Task: estimate the HSE06 on r²SCAN geometries result for an O atom (bonded to 1 Ga and 2 Zn; to 1 In, 1 Ga and 2 Zn without the defect; 2.64 Å from the defect) at interstitial H (charge -1; as a hydroxyl; nearest metals Zn at 2.3 Å, Zn at 2.5 Å, In at 2.6 Å, In at 2.6 Å and Ga at 3.0 Å) in amorphous InGaZnO4 (cooled at 3 K/ps) (remark: such values missed their lab check; a learned potential made the glass; it may ionize in a larger cell; metals trap two of the electrons, and in HSE06 such forms are almost never as stable as charge +1).
Answer: oxygen-17 quadrupolar coupling C_Q -3.85 MHz